First-principles data

Formula & Space group & Case & Functional & Remark & Result \\
\hline
fluorinated monoclinic HfO$_2$($\bar{1}$11) surface (18.3 F/nm²) & - & surface O atom (bonded to 3 Hf; 3.2 Å below the adsorbate-free surface's top heavy atom; one of 3 alike) beside intact adsorbed HfCp(NMe2)3, adsorbed at a surface density of 0.76 × 10¹⁴ per cm² & HSE06 ΔSCF on r²SCAN+rVV10 geometries & its lab check passed, but had no case like this; the surface is metastable, as it has a lower form; a bond of the surface opens & O 1s BE (vs. E$_{vac}$ of the adsorbate-free surface, one-point calibration to experiment) 537.68 eV; O 1s chemical shift referenced to the substrate's own O 1s line -0.27 eV \\
bare GaN(10-10) & - & reaction AlMe3 → AlMe2* + Me* (dissociative adsorption), periodic cell with a 0.99 nm² cross section & r²SCAN+rVV10 & - & d(Al–N) of the new bond in the product 1.86 Å; d(C–Ga) of the new bond in the product 2.00 Å \\
Si–N bond cleavage by H$_3$PO$_4$ together with H$_3$O⁺ in the silicon nitride cluster model Si(NH$_2$)F$_2$-N(SiH$_3$)$_2$ in aqueous solution & - & 3 extra explicit H2O, [preassociated etchant] = 1 M, associative alternative to the lowest-energy path found & PBE0-D3(BJ)/SMD//B3LYP-D4 & this method missed its lab check; rough, as a constrained structure stands in for a saddle; ωB97M-V's Si-N barriers are far below those from measured etch rates & Gibbs free energy barrier at 25 °C (largest rise from the reactants or any preceding minimum) 32.1 kJ mol⁻¹ \\
hexagonal La$_2$O$_3$ & P$\bar{3}$m1, No. 164 & $\mathrm{Ge_{La}}$-$\mathrm{Si_{La}}$ pair, charge -1, spin 1/2, about C1 symmetry, nucleus: O with 1 Ge at 1.91 Å and 3 La at 2.42 to 2.50 Å, 1.91 Å from the atom with the most spin & r²SCAN on HSE06 geometries & this charge is never the stable one; in a test radical the isotropic part was over 25% off the all-electron value & ¹⁷O A$_{iso}$ -10.4 MHz; anisotropic ¹⁷O hyperfine coupling constant b (A∥ = a + 2b) -7.63 MHz \\
single Re adatom on clean MgO(100) & - & without surface reaction & HSE06+D3(BJ)//r²SCAN+rVV10 & the same calculation in r2SCAN+rVV10 missed its lab check & E$_b$ = E$_{slab}$ + E$_{atom}$ − E$_{slab}$+atom 1.05 eV \\
hexagonal NbSi$_2$ & P6$_2$22, No. 180 & $\mathrm{C_{i}}$ & r2SCAN meta-GGA & not checked against measurements & formation energy relative to the most stable C site in the extreme Nb-rich limit, where a native defect has zero formation energy 0.62 eV; formation energy relative to the most stable C site in the extreme Si-rich limit, where a native defect has zero formation energy 0.86 eV \\
Σ5 (110)/(7-10)[001] asymmetric tilt grain boundary in bcc Fe & - & - & DFT (PBEsol) & the same calculation in r2SCAN missed its lab check; the boundary has opposed moments & specific grain boundary energy 2.032 J/m^2 \\
clean Ta(110) surface & - & C atom (in C8H10O2Ru; bonded to O and Ru, and to 3 Ta of the surface; one of 2 alike) of the adsorbed product of the step Ru(dmbd)(CO)3 → Ru(dmbd)(CO)2* + CO* (dmbd = 2,3-dimethylbutadiene), adsorbed at a surface density of 0.81 × 10¹⁴ per cm² & r²SCAN ΔSCF on r²SCAN+rVV10 geometries & not checked against measurements; the product may have lower forms & initial-state part of the C 1s shift (relative to C bonded to O and Ru in gaseous Ru(dmbd)(CO)3, after adding the adsorbate-free surface's work function) -0.27 eV \\
tetragonal ordered In$_{0.5}$Al$_{0.5}$P & P$\bar{4}$m2, No. 115 & $\mathrm{Cu_{Al}}$ & DD-RSH-CAM & this charge state isn't settled & d$_{min}$(Cu–P), q = 0 2.37 Å; off-center displacement of Cu (charge state 0) 0.07 Å; d$_{min}$(Cu–P), q = -1 2.41 Å; off-center displacement of Cu (charge state -1) 0.00 Å; d$_{min}$(Cu–P), q = -2 2.37 Å; off-center displacement of Cu (charge state -2) 0.01 Å \\
cubic ordered AlSb$_{0.75}$As$_{0.25}$ & P$\bar{4}$3m, No. 215 & $\mathrm{Ru_{Al}}$, ordered alloy, at the chemical-potential limit that minimizes the defect formation energy, μ_Ru = -1.3 eV and μ_Al = -0.48 eV referenced to the elements & r²SCAN+rVV10 with HSE06 band edges & not checked against measurements & defect formation energy of the +1 charge state for E$_F$ at the valence band edge 2.70 eV; defect formation energy of the 0 charge state for E$_F$ at the valence band edge 3.28 eV; defect formation energy of the -1 charge state for E$_F$ at the valence band edge 4.49 eV; defect formation energy of the -2 charge state for E$_F$ at the valence band edge 6.19 eV; formation energy with the Fermi level at midgap 3.28 eV \\
cubic Y2O3 & Ia-3 & Hf on Y's site next to N on O's site, charge 0, C1 symmetry, local vibrational mode: the only one & HSE06 at r²SCAN's lattice & its lab check passed, but had no case like this & harmonic frequency 709 1/cm \\
CO adsorbed on silicon-terminated RhSi(011) with the MnP structure (lattice axes b < a < c) and a precoverage of 15.2 Si per nm² & - & simulation cell of 1.58 nm² in the surface plane & rev-vdW-DF2 & the surface itself rearranges & net charge of the adsorbed species by Bader analysis -2.67 e; work function shift upon adsorption 0.17 eV; maximum harmonic vibrational wavenumber of the adsorbate 935 1/cm \\
cleavage of the Ge–Si bond by aqueous HF$_2$⁻ in the GeH$_2$(SiH$_3$)-SiH$_3$ cluster model of SiGe & - & no extra explicit H2O, [etchant] = 1 M, direct route, no adduct & LC-ωPBE-D3(BJ)/SMD//B3LYP-D4 & this method missed its lab check; with so few waters the barrier may be far off; ωB97M-V's barriers for Ge and SiGe are far above those from measured etch rates & Gibbs free energy barrier at 25 °C (largest rise from the reactants or any preceding minimum) 154.5 kJ mol⁻¹; log10 of the reaction rate per bond in 1/s from the Eyring equation at 25 °C with 1 M etchant -14.3 \\
extra La atom in organosilicate glass (SiCOH) with one methyl group to each Si & - & charge: +1, configurational average over supercells & DD-PBE0 on r²SCAN geometries & not checked against measurements; the glass is a bond-switching model; a saddle is unconfirmed; a lower path may be missing & energy barrier to migrate 10 Å from the most stable site 3.60 eV \\
HfO$_2$, polar orthorhombic Pca21 structure, O sublattice 1.56% vacant with no charge compensation & - & (001) film at 0% biaxial strain, Hf32O63 cell, lowest unconstrained path found for polarization reversal in 32 formula units & HSE06 on r²SCAN+rVV10 geometries & not checked against measurements; a path that begins at a vacancy wasn't tried & ferroelectric switching energy barrier 41.1 meV per formula unit \\
amorphous InGaZnO_x (In/Ga/Zn molar ratio 2/1/1) & - & Zn atom (bonded to 4 O; 3.61 Å from the defect) at an O vacancy (charge +2; the missing O was bonded to 3 In and 1 Ga; nearest metals In at 2.2 Å, In at 2.3 Å, Ga at 2.4 Å, In at 2.5 Å and In at 3.3 Å) & HSE06 on r²SCAN geometries & such values missed their lab check; a learned potential made the glass; the sign means little, as η is near 1 & ⁶⁷Zn quadrupolar coupling constant C_Q -16.9 MHz \\